Calculated properties

Within ωB97X-D3(BJ), gaseous ZnCl(NMe2)⁺ (doublet, cation of: chloro(dimethylamido)zinc) is found to have a stockholder (Hirshfeld) charge on Zn of 0.70 e, a stockholder (Hirshfeld) charge on Cl of -0.18 e, a Hirshfeld partial charge of the N(CH3)2 ligand of 0.48 e, a Hirshfeld spin population ρ_spin(Zn) of 0.04, a Hirshfeld spin population ρ_spin(Cl) of 0.00 and a dimethylamido ligand spin population from Hirshfeld analysis of 0.96.

Within r2SCAN+rVV10, the reaction Mo(NtBu)2(NMe2)2 → Mo(NtBu)2(NMe2)* + NMe2* (Mo(NtBu)2(NMe2)2 = bis(tert-butylimido)bis(dimethylamido)molybdenum) at a full inhibitor layer of acetylacetone (enol) (bound by Hacac → C5H7O2* + ½ H2; 2.7 per nm²) on bare W(110) (1.48 nm² cell) (remark: not checked against measurements; from a constrained structure, not a true saddle) is found to have a transition-state energy referenced to the reactants at infinite separation of 3.39 eV, a transition-state energy relative to the adsorbed state of 4.28 eV and an inhibitor-induced shift in transition-state energy (inhibited minus uninhibited surface, each at its best site) of 8.83 eV.

a polar o-phase (Pca21) HfO2 (001) film with 6 layers of metal ions and vacuum on both sides (polar axis ∥ c, adsorbate-free, P+ and P− faces refer to the as-cut slab) was studied in r2SCAN+rVV10 (remark: not checked against measurements; the film left that phase as it relaxed, and what it became depends on the search), where its average bond length of 2-fold coordinated O at the positive polar surface equals 2.03 angstrom, its mean Bader charge of 2-coordinate oxygen at the positively polarised face equals -1.28 e, its average bond length of 3-fold coordinated O at the positive polar surface equals 2.04 angstrom, its mean Bader charge of 3-coordinate oxygen at the positively polarised face equals -1.27 e, its average bond length of 4-fold coordinated O at the positive polar surface equals 2.23 angstrom and its mean Bader charge of 4-coordinate oxygen at the positively polarised face equals -1.36 e.

N on O's site in amorphous In-Ga-Zn oxide (In:Ga:Zn = 3:2:1) (at an O site originally bonded to Ga at 1.88 Å, Zn at 2.15 Å, In at 2.17 Å, Ga at 2.25 Å, Fermi level at the conduction band minimum, against ½N2 and ½O2) was studied in DFT (r2SCAN) (remark: a learned potential made the glass; not checked against measurements, and a related check on crystals missed; a single hole may be bound too weakly; one site in one model), where its E_f (q = 0) equals 4.43 eV.